DFT results

Ta3Pt4C (Cmcm) by r²SCAN -> density 18.54 g/cm³, E_compound − E_competing phases 78 meV/atom, cohesive energy per atom 7.48 eV per atom, DOS at the Fermi level 0.38 per eV per atom
Na3Os5Pb2 (P2_1/m) by r²SCAN -> density 11.41 g/cm³, E_compound − E_competing phases 126 meV/atom, cohesive energy per atom 4.95 eV per atom, DOS at the Fermi level 0.50 per eV per atom
Al3CrO6 (P-31c) by r2SCAN+U -> density 4.31 g/cm³, E_compound − E_competing phases 48 meV/atom
Fe2AgGe (P-3) by r²SCAN -> density 8.61 g/cm³, E_compound − E_competing phases 55 meV/atom, cohesive energy per atom 4.02 eV per atom, DOS at the Fermi level 0.40 per eV per atom
TaSe (P-3m1) by r2SCAN+rVV10 -> density 10.31 g/cm³, E_compound − E_competing phases 255 meV/atom, cohesive energy per atom 6.02 eV per atom, DOS at the Fermi level 0.58 per eV per atom
PdAl2O4 (P21/c) by r²SCAN -> density 5.43 g/cm³, E_compound − E_competing phases 58 meV/atom, cohesive energy per atom 5.71 eV per atom, DOS at the Fermi level 0.04 per eV per atom
molybdenum trioxide (MoO3) (R-3c) by r²SCAN -> density 4.70 g/cm³, cohesive energy per atom 5.50 eV per atom [lab value: MoO3 (Pnma): density 4.7 g/cm³ (given as relative density); MoO3 (rhombic, Pnma): cohesive energy 5.5367 eV per atom (0 K)]
aluminum phosphate (AlPO4) (P2_1) by r²SCAN -> density 2.20 g/cm³, E_compound − E_competing phases 10 meV/atom, cohesive energy per atom 5.91 eV per atom [lab value: AlPO4 (trigonal, P3121): density 2.566 g/cm³ (293 K)]
YAu3O3 (P63/mmc) by r²SCAN -> density 10.60 g/cm³, E_compound − E_competing phases 301 meV/atom, cohesive energy per atom 4.46 eV per atom
Al2SnAs2 (P3m1) by r2SCAN+rVV10 -> density 4.50 g/cm³, E_compound − E_competing phases 40 meV/atom, cohesive energy per atom 3.86 eV per atom, DOS at the Fermi level 0.11 per eV per atom
Li8NbSe6 (R-3) by r²SCAN -> density 3.70 g/cm³, E_compound − E_competing phases 82 meV/atom, cohesive energy per atom 3.55 eV per atom
CuAu5Se3 (P-3m1) by r2SCAN+rVV10 -> density 10.09 g/cm³, E_compound − E_competing phases 181 meV/atom, cohesive energy per atom 3.38 eV per atom
CoMoN2 (P6_3/mmc) by r²SCAN -> density 7.96 g/cm³, E_compound − E_competing phases 102 meV/atom, cohesive energy per atom 5.24 eV per atom
ZnGa2TiO6 (R3) by r²SCAN -> density 5.82 g/cm³, E_compound − E_competing phases 72 meV/atom, cohesive energy per atom 5.22 eV per atom
Cu2NiO3 (P-1) by r2SCAN+U -> density 6.35 g/cm³, E_compound − E_competing phases 49 meV/atom
Fe5Si3 (I4/mcm) by r²SCAN -> density 6.67 g/cm³, E_compound − E_competing phases 9 meV/atom, cohesive energy per atom 4.90 eV per atom, DOS at the Fermi level 0.37 per eV per atom [lab value: Fe5Si3 (hexagonal, P63/mcm): density 6.55 g/cm³]
Ga2GeTe4 (Cm) by r2SCAN+rVV10 -> density 5.58 g/cm³, E_compound − E_competing phases 53 meV/atom, cohesive energy per atom 3.12 eV per atom
Cu3AsP (R-3m) by r2SCAN+rVV10 -> density 6.80 g/cm³, cohesive energy per atom 3.81 eV per atom, DOS at the Fermi level 0.395 per eV per atom
SnRu2Se4 (P1) by r2SCAN+rVV10 -> density 7.83 g/cm³, E_compound − E_competing phases 64 meV/atom, cohesive energy per atom 4.39 eV per atom, DOS at the Fermi level 0.08 per eV per atom
Li2CrTi3N6 (Pm) by r²SCAN -> density 3.75 g/cm³, E_compound − E_competing phases 72 meV/atom, cohesive energy per atom 5.45 eV per atom
Mn2Ga3 (P4/mmm) by r²SCAN -> density 7.02 g/cm³, E_compound − E_competing phases 16 meV/atom, cohesive energy per atom 3.18 eV per atom, DOS at the Fermi level 0.44 per eV per atom
TaCo6Zn (Fm-3m) by r²SCAN -> density 10.58 g/cm³, E_compound − E_competing phases 177 meV/atom, cohesive energy per atom 4.65 eV per atom, DOS at the Fermi level 0.83 per eV per atom
SnMoN (P-3) by r2SCAN+rVV10 -> density 6.64 g/cm³, E_compound − E_competing phases 122 meV/atom, cohesive energy per atom 5.04 eV per atom, DOS at the Fermi level 0.21 per eV per atom
Ti2TaVN6 (P-4m2) by r²SCAN -> density 6.39 g/cm³, E_compound − E_competing phases 86 meV/atom, cohesive energy per atom 6.40 eV per atom, DOS at the Fermi level 0.29 per eV per atom
Si2B11P (Cm) by r²SCAN -> density 2.54 g/cm³, E_compound − E_competing phases 5 meV/atom, cohesive energy per atom 5.95 eV per atom
CuSnOF7 (P-1) by r2SCAN+rVV10 -> density 4.30 g/cm³, E_compound − E_competing phases 27 meV/atom, cohesive energy per atom 3.66 eV per atom, DOS at the Fermi level 0.14 per eV per atom
ScMo (P4/nmm) by r²SCAN -> density 5.99 g/cm³, cohesive energy per atom 4.81 eV per atom, DOS at the Fermi level 0.682 per eV per atom
Cr2SiO4 (Fddd) by r²SCAN -> density 4.27 g/cm³, E_compound − E_competing phases 113 meV/atom, cohesive energy per atom 5.63 eV per atom
Zr2SnO5 (P21/c) by r2SCAN+rVV10 -> density 6.04 g/cm³, E_compound − E_competing phases 25 meV/atom, cohesive energy per atom 6.90 eV per atom
Mg5Si (P-3m1) by r²SCAN -> density 1.84 g/cm³, E_compound − E_competing phases 93 meV/atom, cohesive energy per atom 2.21 eV per atom, DOS at the Fermi level 0.22 per eV per atom
NiIn2O4 (Imma) by r2SCAN+U -> density 6.71 g/cm³, E_compound − E_competing phases 47 meV/atom
LaGaO2 (Cmcm), nonmagnetic calculation by r²SCAN -> density 5.59 g/cm³, cohesive energy per atom 5.77 eV per atom, DOS at the Fermi level 0.188 per eV per atom